formula & space group & method & heat of formation [eV per atom] \\
\hline
CrHf$_6$Sn$_2$ & P-62m & DFT (r2SCAN) & -0.24 \\
La$_2$NdO$_6$Rb$_3$ & C2/m & DFT (r2SCAN) & -2.81 \\
Pd$_8$Si$_2$Sn & C2/m & DFT (r2SCAN) & -0.57 \\
Al$_3$Ca$_4$Cu & Pmm2 & DFT (r2SCAN) & -0.20 \\
SrCaLa2Ni & P4/mmm & DFT (r2SCAN) & -0.05 \\
Br$_8$Na$_2$SrU & P2/m & r2SCAN+U & -1.85 \\
IrMo$_5$Nb$_6$ & Immm & DFT (r2SCAN) & -0.24 \\
AgF$_6$InK$_2$ & R-3 & DFT (r2SCAN) & -2.60 \\
Ca$_8$Ge$_5$O$_{28}$Si$_3$Zn$_4$ & P1 & DFT (r2SCAN) & -2.62 \\
Cs$_2$Cu$_3$F$_{12}$Pd & R-3m & DFT (r2SCAN) & -2.11 \\
Al$_2$Fe$_4$Y$_3$ & P-1 & DFT (r2SCAN) & -0.17 \\
GaSrZn$_2$ & Amm2 & DFT (r2SCAN) & -0.31 \\
IrSbSc & Pnma & DFT (r2SCAN) & -0.89 \\
Ge$_3$La$_5$Zn & P6$_3$/mcm & DFT (r2SCAN) & -0.71 \\
AsCoP & P2$_1$ & DFT (r2SCAN) & -0.38 \\
CaNiZn & Imma & DFT (r2SCAN) & -0.20 \\
Co$_3$CrN$_4$ & I-42m & DFT (r2SCAN) & -0.10 \\
SrCrOsO6 & P312 & DFT (r2SCAN) & -2.01 \\
Ba$_2$GeSe$_5$Y & Cmc2$_1$ & r2SCAN+rVV10 & -1.80 \\
BaCsO$_4$V & Pnma & DFT (r2SCAN) & -2.86 \\
C$_{15}$H$_{17}$NO$_3$ & P2$_1$ & r2SCAN+rVV10 & -0.20 \\
Ni$_4$Sc$_5$Zr & P4/mmm & DFT (r2SCAN) & -0.36 \\
Mg2ZnCrN4 & I-42m & DFT (r2SCAN) & -0.64 \\
TlAuUTe3 & P21/m & r2SCAN+rVV10 & -0.61 \\